Computed values

BiSb2GaTe6 (P1), Se substituting for Te (site 2 of 6), 1 in 18 / HSE (remark: doubtful: the cells may differ in a second way, such as a distortion that only some of them made, so their differences needn't come from the stated change) / average DOS within approximately ±0.4 eV of the Fermi level: 0.036 states/eV per atom
MgNiP (P4/nmm), (100) surface, 9.4 Å film / r²SCAN / average DOS within approximately ±0.2 eV of the Fermi level: 0.588 states/eV per atom
tetragonal Y2FeCo3Si4 (P-4m2), neutral Co vacancy (site 3 of 3), 40 atoms per supercell / r²SCAN+rVV10 / average DOS within approximately ±0.4 eV of the Fermi level: 0.515 states/eV per atom
orthorhombic In6NP5 (Pmm2), neutral P vacancy (site 3 of 3), pure-element reservoirs, 24-atom supercell / GGA-PBEsol / ΔEf: 2.12 eV
monoclinic Ge9Si5 (Cm), neutral Si vacancy (site 4 of 5), 42 atoms per supercell / GGA-PBEsol (remark: doubtful) / net spin magnetic moment per cell: 0.361 Bohr magnetons / largest on-site spin moment: 0.056 Bohr magnetons
rhombohedral ZrHgS2 (R-3m), (11-20) face, thickness t = 5.4 Å / HSE / electron affinity χ: 4.29 eV
Pt2AgTe3 (P-3m1), neutral Te vacancy, 36-atom cell, from the pure elements / HSE (remark: doubtful: it includes the strain energy of another functional's geometry) / ΔEf: 2.64 eV
tetragonal Au8In (I4/mmm) / r²SCAN+rVV10+SOC / heat of formation: -0.06 eV per atom
monoclinic Hf2Zr3S7Se3 (Cm), nanosheet, 1L nanosheet / r²SCAN+rVV10 / cleavage energy: 0.29 J/m^2
RbAg2Cl3 (Immm), (100) surface, 8.5 Å film / r²SCAN / electron affinity χ: 3.17 eV
orthorhombic Ba2MgAu4Ge3 (C222), substitutional In impurity at the Ge site (5-fold site), 1/9 substitution / HSE / average DOS within approximately ±0.4 eV of the Fermi level: 0.366 states/eV per atom
cubic PtBiSe (P213), (001) face, thickness t = 12.9 Å / MS-PBEl / WF: 4.38 eV